First-principles data

Crystal & Symmetry & System & Method & Remark & Result \\
\hline
layer of SiF adsorbed on the silicon-terminated (021) face of ZrSi2 (indexed with c < a < b) & - & A = 0.92 nm² & optB88-vdW//rev-vdW-DF2 & not checked against measurements; lies above a mixture of thinner and denser layers in rev-vdW-DF2 & integral formation energy per adsorbate at 13.1 nm⁻² coverage, vs. HF(g), SiH4(g) and H2(g) -1.04 eV \\
beta-gallium sesquioxide & - & Cu atom occupying a Ga lattice site (Cu(Ga)), net charge +1, electron spin 3/2, host Ga site with 6 bonds to O averaging 2.00 Å, symmetry close to Cs & DD-PBE0 on HSE06 geometries & - & total spin population on the Cu atoms 1.09 electrons; total spin population on the Ga atoms -0.02 electrons; total spin population on the O atoms 1.93 electrons \\
SiH2(NEt2)2 adsorbed on bare NiSi(010), in the setting Pnma, whose b is the shortest axis & - & coverage 0.44 per nm², intact & r2SCAN+rVV10 & the thin slab distorts; the surface is metastable, as it has a lower form & surface deformation energy 0.47 eV; adsorbate strain energy (distortion/interaction analysis) 1.84 eV; interaction energy between the distorted adsorbate and distorted surface -4.91 eV; nonlocal dispersion contribution to the adsorption energy -0.87 eV \\
the reaction Ni(CH2CHCH2)2(g) + Si2H6(g) → NiSi2(s) + CH3CHCH2(g) + CH2CCH2(g) + 3 H2(g) & - & - & RPBE//rev-vdW-DF2 & this method missed its lab check, putting depositions too far uphill & reaction energy (electronic) -0.95 eV; reaction free energy at 200 °C with each gas at 1 bar -2.86 eV; reaction free energy at 300 °C with each gas at 1 bar -3.22 eV; reaction free energy at 400 °C with each gas at 1 bar -3.58 eV \\
gas-phase reaction of Ir(CH2CHCH2)(CO)2 with SiH2Cl2 giving the oxidative-addition product IrH(CH2CHCH2)(SiHCl2)(CO)2 & - & - & transition-state theory with Eckart tunneling on PW6B95-D3(BJ)//ωB97X-D3(BJ) & the same calculation in ωB97M-V missed its lab check on rates; overstated, as the saddle lies below the reactants; may be far slower at low pressure & log10 k_HPL at 100 °C (k in cm³/molecule/s) -15.1; log10 k_HPL at 200 °C (k in cm³/molecule/s) -15.1; log10 k_HPL at 300 °C (k in cm³/molecule/s) -15.2; log10 k_HPL at 400 °C (k in cm³/molecule/s) -15.2 \\
reaction Al(C2H5)(Cp)* → Al(Cp)* + C2H5* on Al-terminated θ-CuAl2(001) & - & - & harmonic transition-state theory on rev-vdW-DF2 & this method missed its lab check on barriers; the path may not begin at the reactant's pose & log10 of the reverse rate constant in s⁻¹ at 300 °C, per site at unit coverages 7.2 \\
free-standing (111) slab of polar orthorhombic (Pca21) Hf0.5Zr0.5O2 with 3 cation layers & - & [001] polar axis, Hf and Zr on alternating atomic planes, adsorption of 4 H2O per face plus transfer of 1 H⁺ from the positive to the negative face in each 45 Å² cell & LDA on r2SCAN+rVV10 geometries & not checked against measurements & surface formation energy (mean of both faces, relative to the crystal and free H2O at 0 K) -0.72 J/m²; energy with respect to the bulk monoclinic (P21/c) phase and isolated H2O at 0 K -296.9 meV per cation; E_rel of the parent crystal (reference: bulk monoclinic P21/c) 43.3 meV per cation; ΔE per cell for H2O uptake by the bare film (ΔE < 0 is favorable) -12.676 eV \\
reaction Al(EtCp)Cl2* → AlCl2* + (EtCp)* on Al/Ni-terminated NiAl(110) & - & - & r2SCAN+rVV10//rev-vdW-DF2 & this method puts whole depositions too far uphill & energy change of the surface reaction, each species adsorbed on its own -0.18 eV \\
perovskite SrTiO3 & - & (110) film clamped to the lattice of BaSnO3, space group Cc, pseudocubic axes a ≤ b & PBEsol & not checked against measurements; the cell is polar, so this may be a frozen ferroelectric's response; omits the quantum motion that keeps real SrTiO3 non-polar & ionic polarization P_ion (nominal charges) 42.6 μC/cm2 \\
α-aluminum(III) oxide & - & S atom occupying an O lattice site (S(O)), net magnetization 1 μB (q = +1), 0 μB (q = 0) & DD-r2SCAN & one charge is never the lowest (negative U) & ΔQ (+1/0) 1.35 amu^½ Å; max. atomic displacement, +1/0 0.14 Å \\
L12 TaIr3 & - & - & PBEsol & not checked against measurements & λe-ph 0.203; λtr 0.203; Allen-Dynes logarithmic average phonon frequency 18.9 meV \\
wurtzite aluminium nitride & - & Ca atom occupying an Al lattice site (Ca(Al)), charge -1, atom: N with 3 Al at 1.82 to 1.83 Å and 1 Ca at 2.19 Å, 2.2 Å from the defect & r2SCAN ΔSCF & such values missed their lab check & EB(N 1s) − EB(N 1s, perfect crystal) -1.50 eV; initial-state contribution to the N 1s core-level shift relative to the perfect crystal -1.46 eV; screening contribution to the N 1s binding-energy shift with respect to the pristine crystal -0.04 eV \\
Si-Si bond oxidation by H2O2 in water (silicon cluster model SiH2(OH)-SiH3) & - & 3 more waters included explicitly, 1 mol dm⁻³ etchant, oxidation proceeds stepwise & ωB97M-V/C-PCM//B3LYP-D4 & this method missed its lab check & relative Gibbs energy of the post-reaction complex (25 °C, separated reactants as zero) -524.6 kJ/mol \\
oxygen incorporated at one lattice site of the silicon plane that terminates the (112) surface of tetragonal WSi2 & - & O displaced from the lattice site after relaxation & rev-vdW-DF2 & this method missed its lab check on pure metals & incorporation energy of O in place of Si (vs. gaseous H2O less H2 for O, crystalline Si for the removed atom) -0.07 eV; segregation energy ΔE_seg referenced to a like site 4.4 Å beneath the surface (negative values favour this site) -3.37 eV \\
gas-phase ligand exchange Cu(P(CH3)3)(acac) + AlH3 → CuH(P(CH3)3) + AlH2(acac) & - & acac: acetylacetonate & PW6B95-D3(BJ)//ωB97X-D3(BJ) & not checked against measurements & TS enthalpy at 298 K relative to separated reactants (singlet pathway, step 2 of 2) -168.4 kJ/mol \\
amorphous ternary oxide containing indium and zinc in a mole ratio of 5 to 1 & - & O atom (bonded to 4 In; 2.79 Å from the defect) at interstitial H (charge +1; as a hydroxyl; nearest metals In at 2.5 Å, In at 2.6 Å, In at 2.7 Å, In at 2.9 Å and In at 3.0 Å) & LAK on r2SCAN geometries & such values missed their lab check; a learned potential made the glass; the sign means little, as η is near 1 & oxygen-17 quadrupolar coupling C_Q 1.58 MHz \\
Si(100)-p(2×2) (clean, buckled dimers) & - & N atom (bonded to 2 C and Sn; N-C 1.44 to 1.46 Å, N-Sn 2.06 Å; one of 2 alike) of intact adsorbed Sn(NMe2)4, θ = 0.85 nm⁻² & r2SCAN on r2SCAN+rVV10 geometries & at best metastable, as a reacted form is lower & Bader effective charge of nitrogen in the ground state -1.21 e; final-state Bader charge of N, including the core-hole charge -1.18 e; Bader electron gain ΔN of the adsorbate in response to core ionization (overestimates the transferred charge) 0.36 \\
amorphous 2:2:1 indium-gallium-zinc oxide & - & In atom (bonded to 6 O; 2.87 Å from the defect) at interstitial H (charge -1; as a hydroxyl; nearest metals Ga at 2.3 Å, In at 2.5 Å, In at 2.7 Å, In at 2.9 Å and Zn at 3.2 Å) & HSE06 on r2SCAN geometries & such values missed their lab check, which had only other elements; a learned potential made the glass; metals trap two of the electrons, and in HSE06 such forms are almost never as stable as charge +1 & ¹¹⁵In quadrupolar coupling constant C_Q 159 MHz \\
baddeleyite-type hafnium(IV) oxide & - & Ni atom occupying a Hf lattice site (Ni(Hf)), net magnetization 1 μB (q = +1), 2 μB (q = 0) & DD-r2SCAN & the same atoms are lower as another defect; the spin is unsure; such values missed their lab check & PL band width W(0 K) for electron capture by the +1 state 0.62 eV \\
neutral As atom interacting with a neutral Xe atom in vacuum & - & collision: head-on, energy: CM frame, electronic state: lowest found & scalar-relativistic r2SCAN & not checked against measurements & turning-point distance for a collision energy of 1000 eV 0.673 Å; turning-point distance for a collision energy of 3000 eV 0.4737 Å \\
IrH(PF3)2* → IrH(PF3)* + PF3* on Al/Ir-terminated IrAl(110) & - & - & harmonic transition-state theory on rev-vdW-DF2 & this method missed its lab check on barriers; only an estimate, as no saddle converged & base-10 logarithm of the forward reaction rate constant in s⁻¹ at 200 °C 2.7; base-10 logarithm of the forward reaction rate constant in s⁻¹ at 300 °C 4.4; base-10 logarithm of the forward reaction rate constant in s⁻¹ at 400 °C 5.6; log10 of the reverse rate constant in s⁻¹ at 300 °C, per site at unit coverages 0.7 \\
ZrB2 & P6/mmm & dissolved Al, rich limits set by the pure elements or spontaneous vacancies, ignoring other compounds & PBEsol on r2SCAN geometries & not checked against measurements; may not be converged with the cell's size; this route is in doubt & activation energy for interstitial diffusion at equilibrium under Zr-rich conditions, referenced to the most stable site 10.28 eV; activation energy for interstitial diffusion at equilibrium under B-rich conditions, referenced to the most stable site 11.82 eV \\
Ru & P63/mmc & free-standing 1.88 nm thick (10-10) film, 16 atomic layers, both faces Ru-terminated and cut 0.78 Å above the next layer & r2SCAN & magnetic here, unlike the bulk, perhaps spuriously; functionals differ widely on its moments & largest local magnetic moment on any atom 0.44 μB; minimum local magnetic moment (negative if antiparallel to the largest) -0.02 μB; net magnetic moment per 16-atom cell (sum of atomic moments) 1.00 μB \\
gas-phase reaction BBr3(AsH3) → BBr3 + AsH3 & - & - & CCSD(T)//PBE0-D3(BJ) & - & bond dissociation energy at 298 K (as an enthalpy) 12.2 kJ/mol \\